Calculated properties

At the DFT-r2SCAN level, Na₂ScHf₂As₃S₂ in I4/mmm, #139 shows a crystal density of 5.88 g cm⁻³, a signed distance to the hull of all other phases (positive above) of 54 meV atom⁻¹, a cohesive energy (E_coh) of 4.69 eV atom⁻¹ and a DOS(E_F) of 0.08 per eV per atom.
At the a hydrogen-like model (on r2SCAN's band mass) level, interstitial H in LiCdZnGaO4 in Pc (remark: a hydrogen-like estimate) shows a DD-RSH-CAM donor level of H_i below the conduction band minimum of 0.06 eV and a DD-RSH-CAM depth of the defect's deepest level from the nearer band edge of 0.06 eV.